We ran HSE12s on the (110) face of Mg3La4Ge (P4/mmm, tetragonal) (thickness t = 5.6 Å) and found that its work function is 3.3 eV.
We ran DFT (PBEsol) on V2Pt3Pd (Cmmm, orthorhombic) (remark: without LO-TO splitting) and found that its highest zone-center phonon frequency is 264 cm-1.
We ran HISS on the (110) surface of Pd3NiCu2 (P4/mmm) (8.3 Å film) (remark: doubtful: the cells may be in different spin or electronic states, so their differences needn't come from the stated change) and found that its work function is 4.9 eV.
When a neutral vacancy on the As sublattice (V_As) (8-fold site) in Sr2Ag4SbAs3 (P-4m2, tetragonal) (30-site supercell, all Δμ = 0 relative to the elemental phases) is calculated with r2SCAN+SOC (remark: doubtful: it includes the strain energy of another functional's geometry), the formation energy is 0.1 eV.
We ran r2SCAN+SOC on a neutral Hf antisite on the vanadium site (Hf_V) in HfTa2VC3 (R3m, rhombohedral) (28-site supercell, all Δμ = 0 relative to the elemental phases) and found that its formation energy is -0.6 eV.
When W replacing Ta (W_Ta) in K3HfTa2O9 (P-3m1, trigonal) (on 1 of 6 sublattice sites) is calculated with DFT (PBEsol), the substitution energy is 0.4 eV.
When a neutral vacancy on the Mn sublattice (V_Mn) in HfMnInS3 (Cmcm, orthorhombic) (36-site supercell, all Δμ = 0 relative to the elemental phases) is calculated with r2SCAN+rVV10 (remark: not the ground state; doubtful: it includes the strain energy of another functional's geometry), the formation energy is 0.2 eV.
We ran DFT-LDA on an atomically thin sheet of SnZnSSe (P3m1, trigonal) (3L) (remark: doubtful) and found that its electron affinity is 4.2 eV.